Calculated properties

Task: estimate the r²SCAN+SOC result for IrAsP in No. 14 (remark: The undoped crystal's own electrons and holes change the coefficient by 10 μV/K or more up to 10¹⁸ per cm³ at 900 K, and the second set's often at heavier doping and lower temperature too. Those values hang on the gap, and on giving electrons and holes the same relaxation time. r2SCAN usually makes a gap too narrow. HSE06 gives these bands a gap of 1.30 eV).
Answer: undoped carriers of each sign (600 K) 1e+16 per cm³ and undoped carriers of each sign (900 K) 4.5e+17 per cm³

Q: What does HSE06+SOC give for AlSiP in No. 156?
A: The undoped Seebeck coefficient with scattering by density of states (900 K) is -408 μV/K.

Q: What does r²SCAN+rVV10 give for NH4GaF4 in No. 140?
A: The theoretical band gap is 6.39 eV.

Task: estimate the DFT-r2SCAN result for ZrSn2O6 in No. 162 (remark: without LO-TO splitting).
Answer: highest zone-center phonon frequency 715 cm⁻¹

Q: What does DFT-HSE06 give for conduction electrons in TmMoO4Cl in No. 12?
A: The Seebeck coefficient at 300 K (doping 1e+18 per cm³) is -537 μV/K, the Seebeck coefficient at 300 K (doping 1e+19 per cm³) is -340 μV/K, the Seebeck coefficient at 300 K (doping 1e+20 per cm³) is -158 μV/K and the Seebeck coefficient at 300 K (doping 1e+21 per cm³) is -41 μV/K.

Task: estimate the DFT-r2SCAN result for MgGaF5 in No. 19 (at 600 kelvin).
Answer: lattice thermal conductivity 2.3 W/(m K), isotopically pure lattice thermal conductivity 2.3 W/(m K), lattice thermal conductivity in 100 nm grains 2.1 W/(m K), lattice thermal diffusivity 0.66 mm²/s, isochoric heat capacity 3.49 MJ/(m³ K) and heat capacity weighted anharmonic linewidth percent of frequency 6.7

Q: What does DFT-r2SCAN give for C15 ThRu2?
A: The mean phonon frequency (Th) is 80 cm-1 and the mean phonon frequency (Ru) is 124 cm-1.

Q: What does HSE06+SOC give for conduction electrons in Ti3O3N2 in No. 63?
A: The highest power factor over relaxation time (300 K) is 11 ×10¹⁰ W/(m K² s), the highest power factor over relaxation time (600 K) is 28 ×10¹⁰ W/(m K² s) and the highest power factor over relaxation time (900 K) is 43 ×10¹⁰ W/(m K² s).

Task: estimate the r²SCAN+rVV10 result for KGdS2 in R-3m (at 300 K).
Answer: frequency below which heat is carried (50%) 64 cm-1 and frequency below which heat is carried (90%) 124 cm-1

Q: What does r²SCAN+rVV10 give for Bi4MgTe7 in No. 164?
A: The rms displacement along one axis at 298 K (Bi) is 0.118 Å, the rms displacement along one axis at 298 K (Mg) is 0.126 Å and the rms displacement along one axis at 298 K (Te) is 0.108 Å.

Task: estimate the r²SCAN+rVV10 result for Ga4AlSb5 in No. 160 (at 300 kelvin).
Answer: cubic forces at classical thermal displacements percent of harmonic 17, four phonon percent of heat carrying phonons scattering 22 and tunnelling percent of conductivity 0.00

Task: estimate the HSE06+SOC result for valence-band holes in Na2Mg2FeH8 in No. 55 (remark: The holes are so heavy that they may hop rather than move in bands, which the calculation assumes).
Answer: Seebeck coefficient at 900 K (doping 1e+18 per cm³) 879 μV/K, Seebeck coefficient at 900 K (doping 1e+19 per cm³) 681 μV/K, Seebeck coefficient at 900 K (doping 1e+20 per cm³) 483 μV/K and Seebeck coefficient at 900 K (doping 1e+21 per cm³) 288 μV/K